[PBE] ordered InGa0.5Al0.5O3 (R3, rhombohedral): lowest optical phonon at the zone centre (negative if imaginary) = 133.6 cm⁻¹
[PET-MAD-S 1.6 (machine-learned potential)] Ti2TaHfSi4 (Pmmm, orthorhombic): energy of formation = -0.41 eV/atom
[rSCAN] NiPd3Ge2Si2 (Pm, monoclinic) (remark: doubtful: it includes the strain energy of another functional's geometry): energy of formation = -0.40 eV/atom
[PET-MAD-S 1.6 (machine-learned potential)] cubic SnP: elastic Debye temperature = 315.3 K
[vdW-DF] ordered In0.5Ga0.5S0.25Se0.75 (P3m1, trigonal): mean electron mass = 0.12 m_e
[MS2] MnTl2GeTe4 (I-42m, tetragonal): largest spin moment on one atom = 4.212 μB
[PET-MAD-S 1.6 (machine-learned potential)] WMo3N4 (C2/m), -2.4% biaxial strain in the (100) plane: volume = 9.7 Å³/atom
[PBEsol] BaIn2Te4, sheet, on the lattice of BaBi2Te4: hole mass (harmonic mean over directions) = 0.337 m_e